Crystal  Symmetry  System  Theory  Assured HSE06 complexity factor for holes  Minimum same-k energy spacing between the topmost valence band and the next near the valence band maximum in HSE06 [eV]  Average effective mass of the heavier carrier (HSE06) [m_e]
orthorhombic As$_3$I$_5$In$_2$Zn$_4$  Pmm2  carriers: both  HSE06  4.4  0.64  0.25